{"compound": "HfPt4Se9Te", "space_group": "P3m1", "system": "neutral Pt vacancy (site 4 of 4), 45-atom cell, from the pure elements", "method": "PET-MAD-S 1.6 (machine-learned potential)", "remark": "doubtful: it includes the strain energy of another functional's geometry", "defect formation energy [eV]": 4.0}
{"compound": "monoclinic In₂Ba₃As₄(110) surface", "space_group": "C2/m", "system": "12.5 Å thick film", "method": "HISS+SOC", "calculated min. direct gap [eV]": 1.432}
{"compound": "MgCd4Se5", "space_group": "Cm", "system": "(010) surface, 4.3 Å film", "method": "r2SCAN+D4", "remark": "doubtful: it includes the strain energy of another functional's geometry", "surface energy [J/m^2]": 0.4}
{"compound": "tetragonal Al₄Ni₃Ti(100) surface", "space_group": "I4/mmm", "system": "9.7 Å thick film", "method": "DFT-r2SCAN", "density of states within about 0.2 eV of the Fermi energy [states/eV per atom]": 0.580, "spin polarization P close to the Fermi level [%]": 5.60, "largest atomic spin magnetic moment [μB]": 1.265}
{"compound": "trigonal AlNi", "space_group": "P3̄m1", "system": "Al-site Ga (next to 9 Al and 3 Ni), 1 of 27 replaced", "method": "DFT-PBEsol", "lattice parameter a [Å]": 2.676, "cell parameter along the c axis [Å]": 12.35, "average distance from the impurity site to the 12 nearest atoms [Å]": 2.662, "relative change in volume per atom [%]": 0.145}
{"compound": "trigonal InSiS₃", "space_group": "P3̄1m", "system": "freestanding sheet, 3 layers thick", "method": "DFT (LDA)", "calculated energy gap [eV]": 1.4}
{"compound": "cubic URbO₃", "space_group": "Pm3̄m", "system": "Rb-site K, 1 of 8 replaced", "method": "DFT-HSE06", "energy of substitution [eV]": -0.2}
{"compound": "Co3Pd", "space_group": "I4/mmm", "system": "(100) surface, 3.6 Å film", "method": "HISS", "net magnetization [μB/atom]": 1.6}
{"compound": "tetragonal SnCo₂Mn", "space_group": "P4/mmm", "system": "neutral Sn vacancy, relative to the pure elements, supercell of 32 atoms", "method": "DFT-r2SCAN", "defect formation energy [eV]": 2.7}
{"compound": "tetragonal La₅GeSe₄", "space_group": "I4/m", "system": "neutral Ge on the Se site, relative to the pure elements, supercell of 30 atoms", "method": "DFT-PBEsol", "defect formation energy [eV]": 2.2}
{"compound": "K2BaSnI6", "space_group": "R3", "system": "Rb substituting for K (site 1 of 2), 1 in 6", "method": "DFT-PBEsol", "energy of substitution [eV]": -0.1}
{"compound": "BaGaGe", "space_group": "P-6m2", "method": "RPA@r2SCAN", "remark": "doubtful: the cell and its end members may not have kept one structure", "energy relative to the composition-weighted average of BaGa₂ and BaGe₂ in their P6/mmm forms [meV atom⁻¹]": -112.8}
{"compound": "perovskite CaCsH₃", "space_group": "Pm3̄m", "method": "HSEsol", "Poisson's ratio from the Hill-averaged bulk and shear moduli": 0.175, "polycrystalline longitudinal sound velocity [km s⁻¹]": 4.197, "speed of sound (shear waves, polycrystal) [km s⁻¹]": 2.635, "θD^el [K]": 324.5}
{"compound": "Heusler FeCo2Ge", "space_group": "Fm-3m", "system": "Mg substituting for Co, 1 in 16", "method": "r2SCAN+rVV10", "remark": "doubtful", "spin polarization P close to the Fermi level [%]": -4.20}
{"compound": "orthorhombic Al₃Ni", "space_group": "Pnma", "system": "Ni-site Ga, 1 of 8 replaced", "method": "BEEF-vdW", "density of states within about 0.4 eV of the Fermi energy [states/eV per atom]": 0.276}
{"compound": "trigonal In₅PdY₃", "space_group": "P31m", "system": "neutral Y on the In site (9-fold site), cell size N_atoms = 27", "method": "DFT-r2SCAN", "average nearest-neighbor outward relaxation at the defect site [Å]": 0.068, "maximum displacement of a host atom from its unrelaxed position [Å]": 0.099}
{"compound": "orthorhombic Pb₃CdSSeTe₂", "space_group": "Fmmm", "method": "PET-OMAD-S (machine-learned potential)", "formation enthalpy [eV/atom]": -0.4}
{"compound": "hexagonal Bi₂InPd₆(101̄0) surface", "space_group": "P6̄2m", "system": "19.5 Å thick film", "method": "DFT-HSE06", "density of states within about 0.2 eV of the Fermi energy [states/eV per atom]": 0.248}
{"compound": "zircon-type VScO₄", "space_group": "I4₁/amd", "method": "rSCAN", "formation enthalpy [eV/atom]": -3.1}
{"compound": "Sn2HgS3", "space_group": "I4/mmm", "system": "(100) surface, 3.9 Å film", "method": "HSE03+SOC", "calculated min. direct gap [eV]": 2.119}
{"compound": "hexagonal GaScMg", "space_group": "P6₃/mmc", "method": "DFT-r2SCAN", "atomic volume [Å^3/atom]": 19}
{"compound": "rhombohedral In₃Mg₂", "space_group": "R3̄m", "method": "PET-MAD-S 1.6 (machine-learned potential)", "remark": "without LO-TO splitting", "ω_max(Γ) [cm-1]": 231}
{"compound": "L12 TiCo3", "space_group": "Pm-3m", "system": "Nb substituting for Ti, 1 in 8", "method": "DFT-r2SCAN", "remark": "doubtful", "lattice parameter a [Å]": 3.592, "average distance from the impurity site to the 12 nearest atoms [Å]": 2.565, "relative change in volume per atom [%]": 0.344}
{"compound": "cubic ZnRhHfSc", "space_group": "F4̄3m", "system": "Rh-site Fe, 1 of 8 replaced", "method": "HISS", "density of states within about 0.4 eV of the Fermi energy [states/eV per atom]": 0.362}